Computed values

HSE06-D3(BJ) on r²SCAN+rVV10 geometries gives bilayer α-In₂Se₃ with oppositely polarized layers (tetrahedral sides outward) sliding from AbBcA BaCcB into AbBcA CbAaC registry (-2% in-plane biaxial strain, sites labeled bottom to top, uppercase for anions and lowercase for cations) (remark: not checked against measurements; a layer's own planes slip at some shifts, so it may keep its form only by symmetry) a change in the electrostatic potential jump, upper minus lower vacuum of -26.7 mV and a switchable P_2D (half the absolute change in vertical dipole per area) of 0.118 pC/m.